- alpha-La2O9W2, substitutional Y on the La site (YLa) (site 1 of 2), substituted fraction x = 1/4: Hartree-Fock theoretical largest energy gap near the Fermi level 12.68 eV, theoretical HOMO-LUMO gap 12.68 eV